First-principles data

| Formula | Symmetry | System | Theory | Remark | Result |
|---|---|---|---|---|---|
| Hg4Zn3Se2Te5 | R3m, rhombohedral | +3% shear, axes [1-100] and [0001] | BEEF-vdW | - | E_strained − E_unstrained 1.168 meV atom⁻¹; stress in shear 0.383 GPa |
| ZrNbSi2Bi2 | P4mm, tetragonal | +1.2% uniaxial strain parallel to [001] | mBEEF | - | E_strained − E_unstrained 1.099 meV atom⁻¹; uniaxial stress (tension positive) 1.620 GPa |
| intermetallic Fe5Co5PtNi | Imm2, orthorhombic | biaxially strained by +0.5% in the (001) plane | MACE-MPA-0 (machine-learned potential) | - | E_strained − E_unstrained 0.245 meV atom⁻¹; average in-plane stress (σxx + σyy)/2 (tensile > 0) 0.651 GPa |
| C16H10ZnN4O2 | P-1, triclinic | ε = +2.4% along [100], all other strain components zero | SevenNet-l3i5+D3(BJ) (machine-learned potential) | - | E_strained − E_unstrained 0.185 meV atom⁻¹; uniaxial stress (tension positive) 0.242 GPa |
| cubic Mg2Ge | - | biaxially strained by +2% in the (111) plane | SCAN | - | E_strained − E_unstrained 6.326 meV atom⁻¹; average in-plane stress (σxx + σyy)/2 (tensile > 0) 2.426 GPa |
| Ta2WGe2 | P4/mbm | +3% biaxial strain in the (001) plane, other dimensions held | r2SCAN | doubtful | E_strained − E_unstrained 42.65 meV atom⁻¹ |
| Ge7Si | P-4m2, tetragonal | biaxially strained by -2.4% in the (001) plane | MACE-MPA-0 (machine-learned potential) | - | E_strained − E_unstrained 9.977 meV atom⁻¹; average in-plane stress (σxx + σyy)/2 (tensile > 0) -2.928 GPa |
| intermetallic RhPt8 | I4/mmm, tetragonal | +0.75% uniaxial strain parallel to [001] | GFN1-xTB (tight binding) | - | E_strained − E_unstrained 0.084 meV atom⁻¹; uniaxial stress (tension positive) 0.260 GPa |
| YSc4N5 | R-3m | +2% uniaxial strain along [1-100] | r2SCAN | - | E_strained − E_unstrained 5.064 meV atom⁻¹; uniaxial stress (tension positive) 6.962 GPa |
| TaNiGa | Cmcm | -3% biaxial strain in the (010) plane, other dimensions held | r2SCAN | doubtful | E_strained − E_unstrained 36.09 meV atom⁻¹ |
| intermetallic W3Mo4 | Fmm2, orthorhombic | ε = +1.6% along [001], all other strain components zero | MACE-MPA-0 (machine-learned potential) | - | E_strained − E_unstrained 6.112 meV atom⁻¹; uniaxial stress (tension positive) 7.520 GPa |
| ZnIn2GeO6 | R3, rhombohedral | -1.6% uniaxial strain parallel to [0001] | r2SCAN | - | E_strained − E_unstrained 1.807 meV atom⁻¹; uniaxial stress (tension positive) -2.944 GPa |